First-principles data

| compound | symmetry | case | method | remark | conduction-band effective mass [m₀] |
|---|---|---|---|---|---|
| YGaI2Cl2 | P-1, triclinic | (001) biaxial strain, ε = +1% | rVV10 | doubtful | 1.41 |